Computed values

compound; symmetry; case; functional; remark; energy of substitution [eV]
cubic Mn₂CoGe; F4̄3m; magnesium dopant on a cobalt site, 1 in 8; MACE-MPA-0 (machine-learned potential); -; 1.39
monoclinic trivanadium silicide; C2; zinc dopant on a silicon site, 1 in 8; PBEsol; -; 2.49
orthorhombic strontium orthostannate; Cmce; tantalum dopant on a tin site, 1 in 4; PBEsol; -; -2.84
rutile-type silica; -; lead dopant on a silicon site, 1 in 16; PBEsol; -; 8.82
tetragonal beryllium oxide; P4₂/mnm; rhodium dopant on a beryllium site, 1 in 16; PET-OMat-S (machine-learned potential); -; 8.89
CaCuO2; P4/mmm; Ni substituting for Cu, 1 in 8; HSE06; doubtful: it includes the strain energy of another functional's geometry; -4.19
tetragonal CaZnIn₅; P4/mmm; lead dopant on an indium site (12-fold site), 1 in 20; PET-OMAD-S (machine-learned potential); -; 0.04
YGaAl2; P4/mmm; Zn substituting for Al, 1 in 16; PBEsol; -; 0.06
titanite-type CaGe₂O₅; C2/c; vanadium dopant on a calcium site, 1 in 4; HSE06; -; 2.40
trigonal HfMoN₂; P312; indium dopant on a molybdenum site (site 3 of 3), 1 in 9; HSE06; -; 3.12
orthorhombic Cd₂GeAs₄; Pnma; mercury dopant on a cadmium site, 1 in 8; HSE06; -; 0.52
orthorhombic AgSbS; Pnma; oxygen dopant on a sulfur site, 1 in 8; r²SCAN; -; -0.43
monoclinic SrB₂S₄; P2/m; tellurium dopant on a sulfur site (site 2 of 2), 1 in 16; r²SCAN; -; 1.75
cubic tin ditelluride; Pa3̄; iodine dopant on a tellurium site, 1 in 16; LDA; doubtful: it includes the strain energy of another functional's geometry; -0.95
hexagonal Zr₃Nb₂Ge₃; P6₃/mcm; gallium dopant on a germanium site, 1 in 12; PET-MAD-S 1.6 (machine-learned potential); -; 0.42
cubic YPdZn₄; F4̄3m; hafnium dopant on an yttrium site, 1 in 4; r²SCAN; doubtful: the cells may differ in a second way, such as a distortion that only some of them made, so their differences needn't come from the stated change; 1.01
Bi3Sb3S2Te7; P1; Se substituting for Te (site 1 of 7), 1 in 14; HSE06+D3(BJ); doubtful: it includes the strain energy of another functional's geometry; -0.31
tetragonal Co₂HfSi₂; I4/mmm; rhodium dopant on a silicon site, 1 in 10; HSE06; -; 2.29
trigonal Fe₂Si₃; P3̄m1; ruthenium dopant on an iron site, 1 in 18; HSE06; -; -1.42
hexagonal Pd₂InSb; P6̄m2; tin dopant on an indium site, 1 in 8; N12; -; -0.39
Fe2Al3Si; Fd-3m; Ni substituting for Si, 1 in 4; optPBE-vdW; -; 0.86
rhombohedral Mo₃N₂; R3̄m; phosphorus dopant on a nitrogen site, 1 in 14; HSE06; -; 1.71
C15 NbCo₂; -; silicon dopant on a cobalt site, 1 in 16; r2SCAN-L; doubtful: it includes the strain energy of another functional's geometry; -1.78
ilmenite-type LiNbO3; R-3; Gd substituting for Nb, 1 in 8; PBEsol; -; 3.01
trigonal Pt₂Al₃; P3̄m1; indium dopant on an aluminum site (6-fold site), 1 in 27; PET-MAD-S 1.6 (machine-learned potential); -; 1.29
Y3Ru2In; P4/mmm; Pb substituting for In, 1 in 4; r²SCAN; -; 0.05
Al3PSb2; P3m1; Si substituting for P (site 2 of 2), 1 in 8; HSE06; -; 2.04
L12 NbRu₃; -; tungsten dopant on a niobium site, 1 in 8; AM05; doubtful: it includes the strain energy of another functional's geometry; 0.35
orthorhombic SnGe₂Si₃N₈; Imm2; phosphorus dopant on a nitrogen site (next to 2 Ge and 2 Si), 1 in 16; LDA; doubtful: it includes the strain energy of another functional's geometry; 3.93
tetragonal Ba₈Bi₅Te; I4̄; phosphorus dopant on a bismuth site (site 2 of 2), 1 in 10; HSE06; doubtful: it includes the strain energy of another functional's geometry; 0.22
In3Ga2Al3P8; Cm; Tl substituting for In (site 2 of 3), 1 in 6; PBEsol; doubtful: it relaxed to a cell whose proportions differ from the given one's by over 8%; 0.91
LaRhP; I41md; Ba substituting for La, 1 in 10; BEEF-vdW; doubtful: it includes the strain energy of another functional's geometry; 1.49